Calculated properties

crystal & space group & system & theory & remark & result \\
\hline
anatase TiO2 co-doped with 1 V on Ti and 1 N on O sites per 16 formula units & - & lowest-energy configuration found, zero stress, space group Pm, axes of the ideal anatase cell with a ≤ b & r2SCAN+rVV10 & not checked against measurements; includes local shifts around the defects & avg. Ti polar shift ∥ a 0.000 Å; site-averaged Ti polar displacement δb 0.003 Å; average polar displacement of Ti along c 0.004 Å; polarization estimated from nominal ionic charges 4.8 μC/cm² \\
initially bare α-Al2O3(1-102), after replacing 6.6 O per nm² by S & - & reaction O(surface) + H2S(g) → S(surface) + H2O(g), surface unit cell of 1.22 nm² & RPBE//r2SCAN+rVV10 & not checked against measurements; a rebuilt layer, which a real surface needn't reach & ΔEr averaged over coverage from 0 to this value 0.40 eV; coverage-averaged reaction energy, 4.1 nm⁻² → this coverage -0.04 eV \\
NH3 adsorbed on Ru(0001) precovered with 6.9 CH3 per nm² & - & 1.02 nm² cell & optB88-vdW//rev-vdW-DF2 & the same calculation in rev-vdW-DF2 missed its lab check on clean surfaces & adsorption energy (negative values indicate binding) -0.86 eV; change in adsorption energy relative to the clean surface (positive = weaker binding) 0.31 eV \\
fluorinated anatase TiO2 (001) surface (4.7 terminal F/nm²) with 1.6 HF/nm² adsorbed & - & surface unit cell of 1.28 nm² & r2SCAN+rVV10 & a rebuilt layer, which a real surface needn't reach & mean net atomic charge (Bader) before modification, surface Ti that gains 1 added F neighbors 2.35 e; mean Bader charge of surface Ti bonded to 1 added F, after modification 2.43 e; initial mean bond distance to back-bonded O neighbors, intact bonds, for surface Ti that takes up 1 added F 1.927 Å; average backbond length to O after the modification for surface Ti bound to 1 of the added F (intact backbonds only) 1.950 Å \\
amorphous InGaZnO_x (In/Ga/Zn molar ratio 1/1/2) & - & O atom (bonded to 1 In, 2 Ga and 1 Zn; 3.09 Å from the defect) at interstitial H (charge -1; as H on metal; nearest metals Ga at 1.7 Å, Zn at 2.2 Å, In at 2.2 Å, Zn at 2.8 Å and In at 3.1 Å) & LAK on r2SCAN geometries & such values missed their lab check; a learned potential made the glass; usually not the lowest form at this charge & electric quadrupole coupling constant C_Q of the O-17 nucleus 1.20 MHz \\
SiH3Br* → SiH2Br* + H* on the Si/Ti-terminated C54-TiSi2(131) surface (lattice parameters a < b < c) & - & - & rev-vdW-DF2 & it probably has a faster way to split & Si–H distance in the transition state, breaking bond 1.92 Å; magnitude of the imaginary frequency at the transition state in the rigid-slab approximation 170 cm⁻¹; net QTAIM charge on the adsorbate in the transition state -0.84 e; zero-point energy contribution to the forward activation barrier -0.07 eV \\
polar orthorhombic (Pca21) Hf0.5Zr0.5O2 & - & (011) layer under equibiaxial strain of +1%, one Hf16Zr16O64 special quasi-random cell, domain-wall-free switching with interchange of spacer and polar sublayers & r2SCAN+rVV10 & - & mean anion displacement between the two polarization states, relative to the cations 0.559 Å; Z* of an anion averaged over its travel -1.94 e \\
ZrO2 & Pca21 & Mg on Zr's site & DD-RSH-CAM & this charge state isn't settled & shortest Mg–O bond length, q = +1 1.99 Å; magnitude of the Mg displacement from its lattice site for defect charge +1 0.31 Å \\
ZnF2(110) & - & reaction Zn(THF)* + 2 F* → Zn vacancy + ZnF2(THF)(g) at a top Zn atom (originally bonded to 5 F), 1.65 nm² cell & RPBE//r2SCAN+rVV10 & not checked against measurements & desorption energy (E_des) of the etch product 1.79 eV \\
wurtzite gallium nitride & - & Mn atom occupying a Ga lattice site complexed with a F atom occupying a N lattice site (Mn_{Ga}–F_{N}), charge -1, spin 5/2, about C1 symmetry, nucleus: Ga with 3 N at 1.96 to 2.03 Å and 1 F at 2.13 Å, 3.17 Å from the atom with the most spin & HSE & the isotropic part lacks core polarization & ⁶⁹Ga isotropic hyperfine coupling 28.4 MHz; Ga-69 dipolar hyperfine constant A_dip (A∥ = A_iso + 2A_dip) 1.23 MHz \\
gaseous SiF2(NMe2) & - & name: (dimethylamido)difluorosilicon & binary-encounter-Bethe (BEB) theory on G0W0 levels//ωB97X-D3(BJ) & this method missed its lab check & peak value of the total electron ionisation cross-section Q_ion 12.9 Å² \\
ordered Hf0.5Zr0.5O2 & Pc & H at an interstitial site complexed with a W atom occupying a Hf lattice site (H_{i}–W_{Hf}), polar orthorhombic phase, Hf and Zr in alternate (001) planes, charge -1, spin 1, about C1 symmetry, nucleus: Hf with 7 O at 2.04 to 2.28 Å, 3.34 Å from the atom with the most spin & r2SCAN on HSE06 geometries & hardly checked against measurements for such a metal; the isotropic part lacks core polarization & ¹⁷⁷Hf Fermi contact hyperfine interaction 4.00 MHz; ¹⁷⁷Hf anisotropic hyperfine parameter b (A∥ = a + 2b) 0.27 MHz \\
gaseous Si(OMe)3(acac) & - & name: (acetylacetonato)trimethoxysilane & binary-encounter-Bethe (BEB) theory on Hartree-Fock orbitals with an ωB97M-V threshold & not checked against measurements & total electron-impact ionization cross section at 70 eV 28.1 Å²; total electron-impact ionization cross section at 100 eV 28.3 Å²; total electron-impact ionization cross section at 200 eV 23.4 Å²; total electron-impact ionization cross section at 500 eV 14.2 Å²; total electron-impact ionization cross section at 1000 eV 8.72 Å² \\
the aqueous cleavage of the Si-Cl bond of Si(SiH3)3-Cl (a cluster model of silicon after a halogen's etch) by NH3 & - & 3 further explicit waters, etchant at 1 mol/L, associative path & ωB97M-V/SMD//B3LYP-D4 & this method missed its lab check; rough, as its top isn't a saddle & gas-phase electronic contribution to the activation free energy at 25 °C 59.7 kJ/mol; continuum solvation correction ΔΔG_solv to the free-energy barrier at 25 °C -91.4 kJ/mol; zero-point energy contribution to the Gibbs free energy of activation at 25 °C 13.5 kJ/mol; thermal correction to ΔH‡ at 25 °C (ZPE not included) -3.2 kJ/mol \\
gas-phase reaction Cu(nacnac)(PH3) → Cu(nacnac) + PH3 & - & nacnac: N,N'-dimethyl-2,4-pentanediiminato & a collision-limit estimate on ωB97M(2)//PBE0-D3(BJ) & not checked against measurements & upper-limit estimate of log10(k∞ / s⁻¹) at T = 200 °C 4.2; upper-limit estimate of log10(k∞ / s⁻¹) at T = 300 °C 6.5; upper-limit estimate of log10(k∞ / s⁻¹) at T = 400 °C 8.1 \\
initially clean W(100) after adsorption of 15.0 F atoms per nm² & - & removal of one surface atom as WF4(g), surface unit cell of 0.80 nm² & r2SCAN+rVV10 & not checked against measurements; an upper bound; r2SCAN+rVV10's magnetism here may be an artefact & lowest removal energy found among the sites, with any ligands supplied by the surface 6.04 eV \\
reactant complex of the gas-phase ligand exchange Cu(acac)2 + SiH2I2 → Cu(acac)I + SiH2IOC(CH3)(CHC(CH3)(O)) & - & doublet; acac: acetylacetonate & ωB97M-V//ωB97X-D3(BJ) & not checked against measurements & relative enthalpy at 298 K (vs. separated reactants) -29.0 kJ/mol \\
(110) face of silicon with every top atom singly terminated by hydrogen and a subsequent HF loading of 4.8 nm⁻² & - & recoil ejection of SiF3 from the surface, 5.905 eV of recoil energy imparted along the outward normal to the entire SiF3 moiety, attached via 1 Si–Si bond with its Si lying 1.43 Å beneath the topmost atom, 1.25 nm² simulation cell, 0 K, single run & r2SCAN molecular dynamics & - & greatest atomic displacement in the substrate at the instant the recoiling SiF3 escapes 0.91 Å \\
non-crystalline In-Ga oxide of metal composition In:Ga = 1:5 & - & O atom (bonded to 1 In and 2 Ga; 2.31 Å from the defect) at an O vacancy holding two H (charge 0; as two H on metals; the missing O was bonded to 1 In and 2 Ga; nearest metals Ga at 1.6 Å, Ga at 2.1 Å, In at 2.4 Å, Ga at 3.2 Å and Ga at 3.6 Å) & r²SCAN & such values missed their lab check; a learned potential made the glass & electric quadrupole coupling constant C_Q of the O-17 nucleus 4.90 MHz; η (EFG) 0.45 \\
4H-SiC(0001):OH, with a 1:1 ratio of OH to top-layer Si atoms & - & ordered monolayer of the silanetriol C4H12O3Si (O-H* + R-Si(OH)3 → O-Si(OH)2R* + H2O, R = butyl) & rev-vdW-DF2 & this kind of calculation missed its lab check; on the hexagonally stacked one of this polytype's two terraces; the silanes aren't cross-linked & surface density that minimises the energy per adsorbed molecule (3.49, 4.07 and 4.88 compared) 3.49 molecules/nm² \\
the reaction MoCp(CO)2(NO)* → MoCp(CO)2* + NO* on Mo(321) precovered with 6.6 CO per nm² & - & 1.67 nm² cell & r2SCAN+rVV10//rev-vdW-DF2 & the same calculation in rev-vdW-DF2 missed its lab check on clean surfaces' barriers; the saddle has no imaginary mode on a rigid slab; the layer rearranges into a higher form than its reference, and a lower one may exist & energy barrier for the surface reaction from the adsorbed initial state 0.96 eV; TS energy vs. gas-phase reactant -4.55 eV \\
2H-MoTe2:Ti (P63/mmc, [Ti] = 5.4×10²⁰ cm⁻³, 4.17% of Mo sites) & - & bulk layered crystal, periodic neutral dopants, undoped r2SCAN+rVV10 lattice, site symmetry mm2, no SOC & LAK on r2SCAN+rVV10 geometries & not checked against measurements; another form is close in energy, and other methods may prefer it; other states lie between the host-like edges & computed ΔEg on doping (host-like band edges) -0.069 eV \\
rutile GeO2 & P42/mnm & Tc on Ge's site, charge +1, spin 1, about C2h symmetry, nucleus: Ge with 6 O at 1.87 to 1.95 Å, 3.48 Å from the atom with the most spin, mean of 2 alike & HSE & the ground state is unsure; the isotropic part lacks core polarization & ⁷³Ge hyperfine principal value A1 (ordered by increasing magnitude) -2.23 MHz; germanium-73 hyperfine tensor eigenvalue with the middle absolute value -2.26 MHz; principal ⁷³Ge HFCC of greatest magnitude -2.85 MHz \\
the reaction CHC* → CH* + C* on Al/Cu-terminated η2-CuAl(001) (axes b < c < a) & - & - & harmonic transition-state theory on rev-vdW-DF2 & this method missed its lab check on barriers; the surface itself rearranges & base-10 logarithm of the forward reaction rate constant in s⁻¹ at 200 °C -6.2; base-10 logarithm of the forward reaction rate constant in s⁻¹ at 300 °C -3.0; base-10 logarithm of the forward reaction rate constant in s⁻¹ at 400 °C -0.8; log10(k_rev/s⁻¹) at 300 °C, per site at unit coverages -0.7 \\
amorphous InGaZnO_x (In/Ga/Zn molar ratio 3/1/1) & - & Ga atom (bonded to 4 O; 1.65 Å from the defect) at an O vacancy (charge +2; the missing O was bonded to 2 In and 1 Ga; nearest metals Ga at 1.7 Å, In at 2.1 Å, In at 2.3 Å, In at 3.2 Å and Ga at 3.3 Å) & HSE06 on r2SCAN geometries & such values missed their lab check; a learned potential made the glass & ⁷¹Ga quadrupolar coupling constant C_Q 20.0 MHz \\
thermal ALD of Ir on Ir(100) from Ir(hfac)(CO)2, then O3 & - & doses: 10 Pa for 2 s then 100 Pa for 10 s, with 5 s purges, hfac: hexafluoroacetylacetonate & a mean-field microkinetic model on optB88-vdW//rev-vdW-DF2 (worse than guessing on published processes) & this model missed its lab check; the model has no sink for the precursor's carbon, so any that stays limits growth; no growth of Ir, with solid IrO2 favoured; that may be false, as this functional puts deposition too far uphill & net Ir growth per cycle at 100 °C 0.00 atoms/nm²; net Ir growth per cycle at 200 °C 0.00 atoms/nm²; net Ir growth per cycle at 300 °C -0.0067 atoms/nm² \\
non-crystalline In-Ga oxide of metal composition In:Ga = 1:2 & - & Ga atom (bonded to 5 O; 2.79 Å from the defect) at an O vacancy with one H 2.7 Å away (charge -1; as H on metal; the missing O was bonded to 1 In and 2 Ga; the metals nearest to the vacant site are Ga at 0.8 Å, In at 2.3 Å, Ga at 2.8 Å, Ga at 3.2 Å and Ga at 3.5 Å) & HSE06 on r2SCAN geometries & such values missed their lab check; a learned potential made the glass; metals trap two of the electrons, and in HSE06 such forms are almost never as stable as charge +1 & ⁷¹Ga quadrupolar coupling constant C_Q 9.0 MHz \\
oxygen vacancy (V_O) in amorphous indium gallium zinc oxide with In:Ga:Zn = 2:3:1 & - & simulation cell of 174 atoms, sample ID 2, Fermi level at the conduction band bottom, energies vs. ½O2 & HSE & a learned potential made the glass; not checked against measurements; corrected for the glass's own relaxation & formation energy at the most stable site in charge state +2 1.76 eV \\
gas-phase reaction Al(CH3O)2F + CH3OH → Al(CH3O)3 + HF & - & - & collision-limit rate theory on ωB97M-V//ωB97X-D3(BJ) & this method missed its lab check on rates; no saddle was found, and the real rate may be far lower & upper bound on log10 k_HPL at 100 °C (k in cm³/molecule/s) -17.4; upper bound on log10 k_HPL at 200 °C (k in cm³/molecule/s) -16.0; upper bound on log10 k_HPL at 300 °C (k in cm³/molecule/s) -15.1; upper bound on log10 k_HPL at 400 °C (k in cm³/molecule/s) -14.4 \\
3R-MoS2 & R3m & Ir on Mo's site & r2SCAN+rVV10 with HSE06 band edges & such peaks were too low in GaN & peak photon energy emitted if hole capture by the -1 charge state is radiative 0.66 eV \\
rhombohedral perovskite lanthanum aluminate & - & Hf atom occupying an Al lattice site complexed with a Ca atom occupying a La lattice site (Hf_{Al}–Ca_{La}), global-minimum configuration found for each charge state & DD-r2SCAN & not checked against measurements & (+1/0) level relative to the valence band maximum 0.59 eV \\
isolated Cu adatom on Pt(111) under 3% biaxial compressive strain & - & - & r2SCAN+rVV10 & this method missed its lab check on metal adatoms; the program warned about an electronic state & E_ads (vs. isolated atom, negative = bound) -3.597 eV \\